- alpha-AlPO$_{4}$, [11$\bar{2}$0] axis strained uniaxially by +3%: DFT-PBEsol total energy per atom referenced to zero strain 1.516 meV atom⁻¹, uniaxial stress (+ tensile, − compressive) 1.611 GPa
- LuCu$_{6}$Al$_{6}$ [#71], +1.6% biaxial strain parallel to (001): PET-OMat-S (machine-learned potential) total energy per atom referenced to zero strain 5.047 meV atom⁻¹, half-trace of the in-plane stress tensor (compression negative) 3.405 GPa
- diopside (CaMgSi2O6) [C2/c], -1% biaxial strain in the (001) plane: rigid-ion Morse (force field) total energy per atom referenced to zero strain 1.393 meV atom⁻¹, half-trace of the in-plane stress tensor (compression negative) -2.049 GPa
- Ti$_{2}$AlGaO$_{6}$ [#146], -1.5% biaxial strain parallel to (0001): PET-OMat-S (machine-learned potential) total energy per atom referenced to zero strain 5.652 meV atom⁻¹, half-trace of the in-plane stress tensor (compression negative) -5.873 GPa
- HgZn$_{3}$S$_{3}$Te [#8], uniaxial strain ∥ [001]: +1.5%, transverse dimensions constant: DFT-PBEsol total energy per atom referenced to zero strain 1.291 meV atom⁻¹, uniaxial stress (+ tensile, − compressive) 1.212 GPa
- CoNiSi$_{4}$ [#12], sheared by +4.5% between the [010] and [001] axes: GFN1-xTB (tight binding) total energy per atom referenced to zero strain 2.785 meV atom⁻¹, stress in shear 1.599 GPa
- Hf$_{4}$Sn$_{2}$SiGeO$_{16}$ [#115], [110] axis strained uniaxially by +1.6%: SevenNet-l3i5 (machine-learned potential) total energy per atom referenced to zero strain 1.189 meV atom⁻¹, uniaxial stress (+ tensile, − compressive) 1.954 GPa
- D019 Ti$_{3}$Ga [#194], [11$\bar{2}$0] axis strained uniaxially by +1.5%: r2SCAN+rVV10 total energy per atom referenced to zero strain 1.380 meV atom⁻¹, uniaxial stress (+ tensile, − compressive) 1.946 GPa